Simulation summary

[PBE0-D3(BJ)] gas-phase reaction Cr(OAc)3 → Cr(OAc)2 + OAc (remark: not checked against measurements): BDE_298 = 325.7 kJ/mol, ΔrS(298 K, 1 bar) = 196 J/(mol K)
[ωB97M-V/SMD//B3LYP-D4] aqueous cleavage of the Ti-N bond of Ti(OH)3-NHTi(OH)3 (a cluster model of the oxidised surface of a nitride of Ti) by two HF, reactants plus 3 explicit H2O, preformed etchant complex conc. 1 M, incoming group attaches to the metal first (remark: this method missed its lab check; the change with temperature is unreliable; rough, as its top isn't a saddle; the metal has fewer neighbors than in many solids, so may react far more easily than its film; the metal may hold too few waters; ωB97M-V's barriers on metals are below measured ones; forms with a further bridge, which can be much lower, were left out): Gibbs free energy barrier at 80 °C (largest rise from the reactants or any preceding minimum) = 41.6 kJ/mol, common logarithm of the transition-state theory (TST) rate per bond per second with 1 molar pre-associated etchant at 80 °C = 6.7
[PBEsol + transition-state theory with r2SCAN vibrations] orthorhombic LuSi [Cmcm, No. 63], Lu on Si's site paired with one Si vacancy (remark: the same calculation in r2SCAN missed its lab check on diffusion in compounds): log10 of the defect diffusion coefficient along the a axis in cm²/s at 300 °C = -31.9
[r2SCAN + T-matrix and Boltzmann transport] 4H-SiC, Sc_{Si}, 4H structure, k site of the Si sublattice, defect charge -1, 1e20 defects per cm³, phonon-carrier scattering excluded, isotropic average (remark: this method missed its lab check on dopants that give free carriers; the defect's scattering is probably a little low): κL (300 K, boundary MFP 20 nm) = 25.8 W/(m K), κL (300 K, boundary MFP 100 nm) = 55.8 W/(m K), κL (300 K, boundary MFP 1000 nm) = 102 W/(m K)
[r2SCAN-D4//ωB97X-D3(BJ)] gas-phase dissociative ionization e⁻ + SiCl2(SMe2) → SiCl2⁺ + Me2S + 2 e⁻ (remark: not checked against measurements): thermodynamic threshold (T = 0 K) = 10.17 eV
[HSE06 hybrid DFT] wurtzite GaN, Rh_{i}, charge-state-specific ground-state geometry (remark: not checked against measurements): trap level Et − Ev (+1/0) = 1.98 eV, pressure coefficient of the (+1/0) transition level relative to the valence band maximum = 21 meV/GPa, ∂(E_CBM − ε(+1/0))/∂P = 17 meV/GPa
[scalar-relativistic r2SCAN] Li + Cu system (two neutral atoms in free space), lowest electronic state found, unrestricted calculation: S² expectation value at an internuclear distance of 0.7 Å = 0.00, S² expectation value at an internuclear distance of 0.8 Å = 0.00, S² expectation value at an internuclear distance of 0.9 Å = 0.00, S² expectation value at an internuclear distance of 1 Å = 0.00, S² expectation value at an internuclear distance of 1.1 Å = 0.00, S² expectation value at an internuclear distance of 1.2 Å = 0.00
[HSE06 on r2SCAN geometries] amorphous InGaZnO4 of low density (5.53 g/cm³), O atom (bonded to 1 In, 1 Ga and 1 Zn; 2.63 Å from the defect) at an O vacancy holding one H (charge +1; as H on metal; the missing O was bonded to 2 In, 1 Ga and 1 Zn; nearest metals Ga at 1.8 Å, In at 2.2 Å, In at 2.6 Å, Zn at 3.6 Å and Zn at 3.7 Å) (remark: such values missed their lab check; a learned potential made the glass; includes a lasting rearrangement of the glass): nuclear quadrupole coupling constant C_Q of ¹⁷O = 5.08 MHz
[harmonic transition-state theory on r2SCAN+rVV10//rev-vdW-DF2] F–Si bond cleavage in SiF* to form F* and Si* on Ni-terminated δ-Ni2Si(100) (axis convention b < a < c) (remark: the same calculation in rev-vdW-DF2 missed its lab check on barriers): base-10 logarithm of the forward reaction rate constant in s⁻¹ at 200 °C = 2.1, base-10 logarithm of the forward reaction rate constant in s⁻¹ at 300 °C = 3.9, base-10 logarithm of the forward reaction rate constant in s⁻¹ at 400 °C = 5.2
[r2SCAN meta-GGA] amorphous oxide with a metal composition of In:Ga:Zn = 1:2:1, Ga atom (bonded to 4 O; 3.87 Å from the defect) at an O vacancy (charge 0; the missing O was bonded to 1 In and 2 Ga; nearest metals Ga at 1.4 Å, In at 1.7 Å, Ga at 2.9 Å, Zn at 3.3 Å and Ga at 3.4 Å) (remark: such values missed their lab check; a learned potential made the glass): ⁷¹Ga C_Q = -35.6 MHz, EFG asymmetry parameter η = 0.53
[r2SCAN+rVV10] clean Ru(0001) surface, surface Ru atom (bonded to 9 Ru, and to S of the adsorbate; 0.1 Å above the adsorbate-free surface's top heavy atom) beside intact adsorbed SO2, adsorbate coverage of 0.99 per nm²: lower end of the Ru–Ru bond-length range = 2.63 Å, largest bond length d(Ru–Ru) = 2.73 Å, distance from surface Ru to the bonded S atom of the adsorbate = 2.35 Å
[PBEsol ΔSCF on r2SCAN+rVV10 geometries] clean Co(0001) surface, O atom (bonded to C, and to 2 Co of the surface) of intact adsorbed acetic acid, adsorbate coverage of 1.19 per nm²: O 1s core-level binding energy relative to EF (calibrated against one experimental peak) = 532.80 eV
[harmonic transition-state theory on optB88-vdW//rev-vdW-DF2] surface reaction MoO2Br2_ads → MoO2Br_ads + Br_ads on Mo(110) with 10.7 × 10¹⁴ cm⁻² of preadsorbed Si, 1.12 nm² of surface per periodic cell (remark: the same calculation in rev-vdW-DF2 missed its lab check on clean surfaces' barriers; an adsorbed state may be short-lived; no saddle, as the path falls straight to the products; may be too fast, as any rise to the separated fragments isn't counted): base-10 logarithm of the forward reaction rate constant in s⁻¹ at 200 °C = 13.0, base-10 logarithm of the forward reaction rate constant in s⁻¹ at 300 °C = 13.0, base-10 logarithm of the forward reaction rate constant in s⁻¹ at 400 °C = 12.9
[HSE06-D3//r2SCAN+rVV10] atomic F adsorbed on hydroxylated monoclinic ZrO2(-111), with 4.5 bridging OH per nm², coverage 0.75 per nm² (remark: not checked against measurements; a bond of the surface opens): electronic adsorption energy ΔE_ads, exothermic negative = -2.74 eV, adsorption energy relative to ½ F2 = -1.97 eV
[LAK + Boltzmann transport with a constant mean free path] Mg [I4/mmm], r2SCAN structure (remark: the same calculation in r2SCAN missed its lab check; in the main functional it relaxed into a higher symmetry; the lattice has imaginary phonons at 295 K in one or more functionals): effective carrier density derived from the magnitude of the averaged Hall coefficient at 295 K = 23.2 ×10²² cm⁻³, carrier Hall mobility normalised to a mean free path of 1 nm at 295 K = 0.326 cm2/V·s
[ωB97M-V/SMD//B3LYP-D4] the aqueous cleavage of the Si-O bond of Si(CH3)(OH)2-OSi(OH)3 (a cluster model of a low-k organosilicate) by water, 3 further explicit waters, in pure water, associative path (remark: this method missed its lab check): electronic energy of the reactant complex relative to the isolated reactants = -57.8 kJ/mol, electronic energy change from the isolated reactants to the first TS (silicon–oxygen bond formation and 2 hydrogen transfers) = 46.8 kJ/mol, E_elec rel. to isolated reactants (INT, adduct) = 35.6 kJ/mol, electronic energy of TS2 (Si-O bond cleavage and H transfer) relative to the separated reactants = 38.2 kJ/mol, ΔEel(separated reactants → product complex) = -41.0 kJ/mol
[HSE06 on r2SCAN+rVV10 geometries] W-site-doped 2H-WSe2 (P63/mmc) with an atomic ratio Nb/(W + Nb) of 4.17% (6.7×10²⁰ cm⁻³), layered crystal in bulk form, neutral dopant superlattice, r2SCAN+rVV10 cell parameters of the undoped host, SOC excluded (remark: this method missed its lab check): optical effective mass of the undoped host at the same hole concentration in the rigid-band approximation = 0.778 m₀, unscreened plasma energy of the undoped host in the rigid-band approximation at the same hole concentration = 1.09 eV
[r2SCAN+rVV10//rev-vdW-DF2] CH2NH on Si-terminated TaSi2(10-12) (remark: the same calculation in rev-vdW-DF2 missed its lab check on binding energies; the surface itself rearranges): Gibbs adsorption energy within the harmonic approximation at 200 °C and 10 Pa = -0.86 eV, Gibbs adsorption energy within the harmonic approximation at 300 °C and 10 Pa = -0.58 eV, Gibbs adsorption energy within the harmonic approximation at 400 °C and 10 Pa = -0.31 eV
[optB88-vdW//PBE0-D3(BJ)] the gas-phase reaction Al(CH3CH(CH2)CH3)I2 → Al(CH3CH(CH2)CH3)I + I (remark: not checked against measurements): heat of reaction, ΔH, at 298 K = 319.9 kJ/mol
[r2SCAN-D4//ωB97X-D3(BJ)] gas-phase dissociative electron attachment e⁻ + Ga(NMe2)3 → Ga(NMe2)2⁻ + NMe2 (remark: not checked against measurements): thermodynamic threshold (T = 0 K) = 1.28 eV
[a mean-field microkinetic model on r2SCAN+rVV10//rev-vdW-DF2 (worse than guessing on published processes)] Ni(CO)4/SiH4/H2 thermal ALD of NiSi (dosed in that order) on Ni/Si-terminated NiSi(111), doses: 10 Pa for 2 s then 100 Pa for 10 s then 100 Pa for 10 s, with 5 s purges (remark: this model missed its lab check; growth from the precursor alone may be false; the model has no sink for the precursor's carbon, so any that stays limits growth; self-limited growth, off the film's composition): net growth per cycle of nickel at a deposition temperature of 300 °C = 11 atoms/nm², net growth per cycle of silicon at a deposition temperature of 300 °C = 22 atoms/nm²
[PBEsol on r2SCAN+rVV10 geometries] unsupported 6-cation-layer (001) slab cleaved from ferroelectric o-HfO2 (Pca21), polar c axis, 1 HCl adsorbed on each surface per 26 Å² cell, surfaces labeled by the as-cut polarization (remark: not checked against measurements; the film left that phase as it relaxed, and what it became depends on the search): slab energy in excess of the bulk crystal and free HCl at 0 K, divided by the total area of both surfaces = 0.298 J/m², E_form from bulk monoclinic P21/c and free molecular HCl at 0 K = 141.3 meV per cation
[harmonic transition-state theory on optB88-vdW//rev-vdW-DF2] the reaction CCO* → C2* + O* on Ir(211) (remark: the same calculation in rev-vdW-DF2 missed its lab check on barriers): base-10 logarithm of the forward reaction rate constant in s⁻¹ at 200 °C = -5.0, base-10 logarithm of the forward reaction rate constant in s⁻¹ at 300 °C = -1.9, base-10 logarithm of the forward reaction rate constant in s⁻¹ at 400 °C = 0.2, base-10 logarithm of the per-site reverse rate constant in s⁻¹ at 300 °C and unit coverages = -4.7
[r2SCAN meta-GGA] monoclinic Al8Mo3 [C2/m, No. 12], Mo_{i}, lattice parameter β = 101 deg (remark: not checked against measurements; its lowest form is Mo on Al's site plus Al interstitial; a lower path may exist; the path runs obliquely to this direction): ΔVm (c axis) = 5.9 Å3, ν* (Vineyard), ∥ c = 1.0 THz, magnitude of the imaginary frequency at the saddle point along c = 3.1 THz